Computed values

Crystal	Space group	Case	Theory	Result
PSe (100) surface	P21/c, monoclinic	Se-terminated, with 2 P beneath	r2SCAN+rVV10	γ_surf 0.1 J/m2
lithium metatantalate (001) surface	Pnma, orthorhombic	terminated by O (out of 3 O), with a half layer of Li, Ta, 3 O, 2 O (out of 3 O) and Ta beneath, from the bulk band edges	r²SCAN	IP 8.8 eV